Simulation summary

When LiAg2La3O6 (#12) is calculated with MACE-MPA-0 (machine-learned potential), the V/N is 19.5 Å³/atom.